When MnZr6As2 (space group P-62m) is calculated with DFT-r2SCAN, the logarithmic derivative of the magnetic moment with respect to volume is 1.81 and the bulk modulus is 113 GPa.

We ran DFT-r2SCAN on Ga3Co2Ca2 (space group C2/m) and found that its logarithmic derivative of the magnetic moment with respect to volume is 1.93 and its bulk modulus is 66.1 GPa.

We ran DFT-r2SCAN on AlFe14Mn (space group Cmmm) and found that its logarithmic derivative of the magnetic moment with respect to volume is 0.64 and its bulk modulus is 158 GPa.

We ran DFT-r2SCAN on Zn8Co4Mg (space group I4/mmm) and found that its logarithmic derivative of the magnetic moment with respect to volume is 0.77 and its bulk modulus is 108 GPa.